Computed values

According to GGA-PBEsol, Zr₂N₂O (P1) ([001] axis strained uniaxially by -1.5%) has a theoretical band gap of 1.8 eV.
According to GW (G₀W₀@PBE), Mg₃ZnO₄ (Pm-3m) (+2% equibiaxial strain in (001)) has a theoretical band gap of 4.0 eV.